Calculated properties

We ran r2SCAN+U on Cs4FeCr3O8 in P-4 and found that its volume is 18.5 Å^3/atom.